Formula & Space group & Functional & Remark & ScGa$_{3}$Al$_{2}$N$_{6}$–ScIn$_{3}$Al$_{2}$N$_{6}$ mixing energy (Cm endmembers as reference) [meV per atom] \\
\hline
ScIn$_{2}$GaAl$_{2}$N$_{6}$ & Cm & PBEsol0 & doubtful: it includes the strain energy of another functional's geometry & 1.396 \\